{"formula": "diffusion of the interstitial H along the Σ11 (113)[1-10] symmetric tilt grain boundary in fluorite NiSi2", "xc": "PBEsol", "remark": "not checked against measurements", "migration barrier (along [1-10]) [eV]": 0.60, "migration barrier (along [33-2]) [eV]": 0.94, "migration barrier in the easiest direction minus the bulk's [eV]": 0.19, "migration barrier in the easiest direction minus the bulk's, plus the segregation energy [eV]": -0.82}
{"formula": "zinc-blende indium phosphide", "sg": "F-43m", "case": "Be–P complex (Be_In–P_In), charge -1, Cs symmetry, local vibrational mode: the 8th highest of 13 found about its light atoms, mostly of atoms other than the defect's Be and P, in a phonon gap", "xc": "r2SCAN", "remark": "its lab check passed, but had no case like this; further local modes may be missing; the cell may be too small", "harmonic wavenumber [cm-1]": 259}
{"formula": "substrate-free HfO2 film with a thickness of 8 cation layers, cut parallel to the (110) plane of the polar Pca21 crystal", "case": "polar axis c, with 1 × (O added as a peroxide) on each face per 36 Å² cell", "xc": "r2SCAN+rVV10", "remark": "not checked against measurements; the k-mesh can miss a band edge", "ionisation energy (mean of both faces) [eV]": 6.33, "electron affinity (mean of both faces) [eV]": 3.05, "theoretical band gap (counting any surface states) [eV]": 3.3}
{"formula": "a free-standing (001) film of 6 cation layers cut from monoclinic (P21/c) HfO2", "case": "2×1 cell, bare, doped with 1 Y for Hf and 1 interstitial H per 53 Å² cell, dopants in the outermost cation layer", "xc": "r2SCAN+rVV10", "remark": "not checked against measurements", "solution energy (taking up bixbyite Y2O3 and H2O and giving off monoclinic HfO2) [eV per Y]": -1.836, "change on doping in the vacuum-level step (face near the dopants minus far face) [eV]": -0.65}